First-principles data

Sc6TeS4 (space group C2/m); DFT-PBEsol (remark: doubtful: the cell and its end members may not have kept one structure); energy of mixing ΔE$_{mix}$ (reference states: Sc$_{6}$S$_{5}$ and Sc$_{6}$Te$_{5}$, both in space group C2/m): 25.67 meV/atom